Within DFT-r2SCAN, Y6PdAu5 (No. 65) is found to have an average QTAIM atomic volume of Y of 15.6 Å3, an average QTAIM atomic volume of Pd of 28.0 Å3 and an average QTAIM atomic volume of Au of 30.4 Å3.
CaMn2ZrO6 (No. 146) was studied in r2SCAN+U, where its electron DOS mass m_de equals 3.1 m_e, its effective density of states for electrons at room temperature equals 1.4e+20 cm^-3, its gap to the next-higher conduction band in the same spin channel equals 0.77 eV, its spin splitting between the conduction band edges equals 1.63 eV, its effective mass of a hole (m*_h) equals 0.89 m_e and its valence band DOS mass equals 1.9 m_e.
Within r2SCAN+U, CaNbWO6 (No. 7) is found to have an electron mass parallel to the a-axis of 1.9 m_e, an effective mass of electrons along the crystallographic b axis of 2.5 m_e and an effective electron mass along c* of 13 m_e.
SrCu2 (No. 141) was studied in DFT-r2SCAN, where its average Sr Bader charge equals 1.34 e and its average Cu Bader charge equals -0.67 e.
Within r2SCAN+rVV10, La6Bi3TeSe2 (No. 12) is found to have an electronic DOS at the Fermi energy of 0.44 per eV per atom.
Within r2SCAN+rVV10, C28H30MnN6O8S2 (No. 2) is found to have a second-order elastic constant C11 of 16.4 GPa, a second-order elastic constant C12 of 7.4 GPa, a second-order elastic constant C13 of 13.5 GPa, a second-order elastic constant C22 of 28.3 GPa, a second-order elastic constant C23 of 15.1 GPa and a second-order elastic constant C33 of 30.7 GPa.
KTi2H2F11 (No. 2) was studied in r2SCAN with spin–orbit coupling, where its VB spin splitting equals 0.00 meV, its valence-band spin-splitting coefficient α equals 0.00 eV Å, its conduction-band spin splitting Δ_c equals 0.00 meV and its conduction band spin splitting parameter α_c equals 0.00 eV Å.
Rb4Pr3BiS8 (No. 166) was studied in r2SCAN+rVV10, where its E(VB) − E(VB−1) equals 0.22 eV.
YSc2SnN (No. 123) was studied in DFT-r2SCAN, where its mean atomic volume equals 19.1 Å3/atom.
C18H12Br2O2 (P21) was studied in r2SCAN+rVV10, where its energy above the convex hull equals 230 meV atom⁻¹, its atomization energy per atom equals 5.23 eV atom⁻¹ and its calculated density equals 1.95 g/cc.
Within r2SCAN+U, K3Na3NiF8 (No. 166) is found to have a hole effective mass along c of 37 m_e.
La6SbAs3Se2 (No. 12) was studied in r2SCAN+rVV10, where its G-modulus equals 40.8 GPa, its Young's modulus equals 103 GPa, its Poisson's ratio equals 0.26, its calculated density equals 6.20 g/cc, its modulus of hydrostatic compression equals 70.2 GPa and its universal anisotropic index equals 1.3.